Computed values

[the bands' velocities (r²SCAN, with PBEsol's spin-orbit correction)] Ta2N (space group P-3m1), spin-orbit: if heavy: plasma frequency (r2SCAN, with any SOC correction) = 6.14 eV
[DFT (PBEsol)] MgBeBN (space group No. 164): intrinsic resistivity at 300 K = 44.9 μΩ cm